Computed values

Calculations on AlB$_{3}$N$_{4}$ (space group Pmm2) with LDA yield a calculated energy gap of 2.69 eV.

With PBEsol, we obtain for Bi$_{2}$RuVO$_{6}$ (space group P4/mmm) (at 4 GPa) a magnetic moment per atom of 0.06 μB/atom.